DFT results

r2SCAN gives a Zn atom (bonded to 4 O; 3.42 Å from the defect) at an O vacancy (charge 0; the missing O was bonded to 1 In, 1 Ga and 2 Zn; nearest metals Zn at 1.5 Å, Ga at 2.0 Å, Zn at 2.3 Å, In at 2.9 Å and Ga at 3.3 Å) in InGaZnO₄ (amorphous) (remark: not checked against measurements; a learned potential made the glass; with the core hole its sign may differ) an initial-state Zn 1s core-level binding energy shift relative to the Zn average in the defect-free film of 0.24 eV and an initial-state ΔBE(Zn 1s) vs. the same atom without the defect of 0.01 eV.